Computed values

At the PBEsol ΔSCF on r2SCAN+rVV10 geometries level, a C atom (in C10H28GeO2SbSi2; bonded to 3 H and Si; one of 6 alike) of the adsorbed product of the step O-Ge(OEt)3* + Sb(SiMe3)3 → O-Ge(OEt)2(Sb(SiMe3)2)* + SiMe3(OEt) (earlier: Ge(OEt)4 binds at O-H and loses OEt as EtOH) on low-cristobalite SiO2 (101) facet terminated by single silanols at 4.9/nm² (surface coverage 0.61 nm⁻²) (remark: its lab check passed, but had no case like this; the product may have lower forms; less sure, as electrons probably drifted into a level that the hole pulls down) shows a C 1s binding energy (referenced to the vacuum level of the adsorbate-free surface, calibrated to one measured line) of 289.70 eV.
At the HSE06 ΔSCF on r2SCAN+rVV10 geometries level, a C atom (bonded to 3 H and C; 1.6 Å above the adsorbate-free surface's top heavy atom) of intact adsorbed Hf(NEt2)4 on hydroxylated monoclinic HfO2(-111), with 2.3 terminal OH and 2.3 bridging OH per nm² (coverage 0.57 per nm²) (remark: its lab check passed, but had no case like this; at best metastable, as a reacted form is lower) shows a C 1s binding energy (referenced to the vacuum level of the adsorbate-free surface, calibrated to one measured line) of 289.76 eV.